| Formula | Case | Functional | Remark | Result |
|---|---|---|---|---|
| amorphous SiCN:H with a hydrogen content of 39 at.% (simulation cell Si36N22C28H54) | reaction Si-CH3 + CH3OH → Si-OCH3 + CH4 of one molecule with one Si-CH3 bond, in the cleavage product of one 1.87 Å bond selected for a low-lying TS, attacked Si originally coordinated to 2 N and 2 C, departing C to 3 H and 1 Si at 109°, 110° and 114° relative to that bond | r²SCAN+rVV10 | the glass is a bond-switching model | Bader charge of the attacked Si 3.02 e; Bader charge of the molecule's O -1.39 e |
| Si27C18O45H54 supercell representing low-k OSG (SiCOH) with 2 terminal methyls per 3 Si | reaction Si-CH3 + H2S → Si-SH + CH4 of one molecule with one Si-CH3 bond, transition structure for one typical scissile bond (originally 1.84 Å), attack at Si bearing 3 O and 1 C, leaving-group C attached to 3 H and 1 Si at 111°, 111° and 111° to the intact bond | r²SCAN+rVV10 | the glass is a bond-switching model | Bader charge of the attacked Si 3.14 e; Bader charge of the leaving C -0.58 e; Bader charge of the molecule's S -0.47 e; Bader charge of the transferred H 0.17 e |